Within r2SCAN, Ta2Nb8Rh (C2/m) is found to have a formation energy of -0.1 eV/atom.

Within r2SCAN+rVV10, Ag2HgSeBr2 (Cmc21) is found to have a field gradient Vzz (Ag) of 7.68 ×10²¹ V/m², a field gradient's asymmetry (Ag) of 0.35, a field gradient Vzz (Se) of -23.0 ×10²¹ V/m², a field gradient's asymmetry (Se) of 0.21, a field gradient Vzz (Br) of 5.66 ×10²¹ V/m² and a field gradient's asymmetry (Br) of 0.84.

Within r2SCAN+rVV10, RbUTeSe (R3m) is found to have an electron density of states mass of 0.85 m_e, an effective density of conduction states at 300 K of 2e+19 per cm³, a distance to the next conduction band of its spin of 0.79 eV, a distance to the conduction bottom of the other spin of 0.49 eV, a hole mass of 1.8 m_e and a hole density of states mass of 5.0 m_e.

Zr3NiAl3Ge2 (P-62m) was studied in r2SCAN, where its field gradient Vzz (Ge) equals -5.63 ×10²¹ V/m², its field gradient's asymmetry (Ge) equals 0.00, its quadrupole coupling size (Ge) equals 26.7 MHz and its highest NQR line (Ge) equals 4.45 MHz.

Sr4P2Se (Fd-3m) was studied in r2SCAN+rVV10, where its electron effective mass equals 0.43 m_e.

Within r2SCAN+U+rVV10, CsMnIn2Br5 (I4/mcm) is found to have a Neel temperature of 4.0 K, a mean field temperature of 5.6 K, a Curie Weiss temperature of -5.6 K, a magnon bandwidth of 0.57 meV, a fastest magnon speed of 0.39 km/s and a slowest magnon speed of 0.31 km/s.

Within r2SCAN, Zr2CoNi9 (P4/mmm) is found to have a mean Bader charge (Zr) of 1.57 e, a mean Bader charge (Co) of 0.26 e and a mean Bader charge (Ni) of -0.38 e.

Within r2SCAN shifted to the HSE06 gap + spin-orbit coupling, TlIn2NpO8 (Cmmm) is found to have a calculated onset above band gap of 0.24 eV, an onset of direct absorption at 10 per μm of 3.88 eV, a direct absorption at 589 nm of 0.00 per μm and an efficiency of an ideal solar cell 0.5 μm thick by direct absorption of 11.9 %.